Computed values

| Crystal | Functional | Remark | Activation barrier with respect to the separately adsorbed reactants [eV] |
|---|---|---|---|
| the reaction NH2* + O* → NH* + OH* on Ru(10-11) | r²SCAN+rVV10//rev-vdW-DF2 | the same calculation in rev-vdW-DF2 missed its lab check; the barrier may be too low, as DFT didn't follow the whole path | 0.96 |
| reaction Mo(C6H6)2* + O* → Mo(cyclo[CCHCHCHCHCH])(C6H6)* + OH* on Mo(110) | r²SCAN+rVV10//rev-vdW-DF2 | the same calculation in rev-vdW-DF2 missed its lab check | 1.41 |